First-principles data

[EAM (force field)] Pt3Cu4 [#160], (10-10) plane strained biaxially by +3%, remaining dimensions unchanged: strain energy = 24.21 meV atom⁻¹, mean biaxial stress (tension positive) = 9.176 GPa
[r²SCAN] Si3Ge5 [#160], (0001) plane strained biaxially by +3%, remaining dimensions unchanged: strain energy = 23.27 meV atom⁻¹, mean biaxial stress (tension positive) = 5.493 GPa
[GGA-PBEsol] Hg3TeSe2 [#36], -3% uniaxial deformation along [001], cell otherwise fixed: strain energy = 7.071 meV atom⁻¹, uniaxial stress (tension positive) = -2.469 GPa
[SevenNet-0+D3(BJ) (machine-learned potential)] Sr2NbN3 [C2/c], -1% biaxial strain in the (001) plane: strain energy = 1.426 meV atom⁻¹, mean biaxial stress (tension positive) = -1.333 GPa
[GAM] AuBe5-type UNi5, (001) in-plane biaxial strain of +2%: strain energy = 6.806 meV atom⁻¹, mean biaxial stress (tension positive) = 4.560 GPa
[r2SCAN+SOC] Nb6MnMg [#200], -2.4% uniaxial deformation along [111]: strain energy = 2.109 meV atom⁻¹, uniaxial stress (tension positive) = -1.506 GPa
[PET-MAD-S 1.6 (machine-learned potential)] Sn4CSi3 [#38], (001) plane strained biaxially by +1%, remaining dimensions unchanged: strain energy = 2.150 meV atom⁻¹, mean biaxial stress (tension positive) = 1.389 GPa
[r²SCAN] open-framework elemental silicon (Si24), under +2.25% shear between [010] and [100]: strain energy = 1.838 meV atom⁻¹, stress in shear = 1.208 GPa
[PET-OMat-S (machine-learned potential)] Ga2SnTe [#122], +1.5% uniaxial deformation along [100]: strain energy = 0.787 meV atom⁻¹, uniaxial stress (tension positive) = 0.528 GPa
[PET-OMAD-S (machine-learned potential)] In3AlP2Sb2 [Amm2], +2% uniaxial strain along [100], other dimensions held: strain energy = 3.205 meV atom⁻¹, uniaxial stress (tension positive) = 1.780 GPa
[SOGGA] Hg4ZnSeTe4 [I-4m2], +1% biaxial strain in the (001) plane: strain energy = 0.823 meV atom⁻¹, mean biaxial stress (tension positive) = 0.426 GPa
[SevenNet-l3i5 (machine-learned potential)] NaCdF3 [#161], +1% uniaxial deformation along [11-20]: strain energy = 0.249 meV atom⁻¹, uniaxial stress (tension positive) = 0.540 GPa
[PET-OMat-S (machine-learned potential)] Au5AgSb [#123], (100) in-plane biaxial strain of -1.5%: strain energy = 2.442 meV atom⁻¹, mean biaxial stress (tension positive) = -1.274 GPa
[PET-OMat-S (machine-learned potential)] TiFe6Ge4Si2 [#191], +3% uniaxial deformation along [1-100]: strain energy = 5.930 meV atom⁻¹, uniaxial stress (tension positive) = 5.149 GPa
[GGA-PBEsol] Ta5Nb3 [#123], (001) in-plane biaxial strain of +1.5% (remark: doubtful): strain energy = 5.962 meV atom⁻¹
[HISS] rock-salt niobium(IV) carbide, under +2.25% shear between [110] and [001]: strain energy = 4.060 meV atom⁻¹, stress in shear = 5.001 GPa